PbSi3 [P-4m2] by DFT (r2SCAN) => net moment 0.00 μB per atom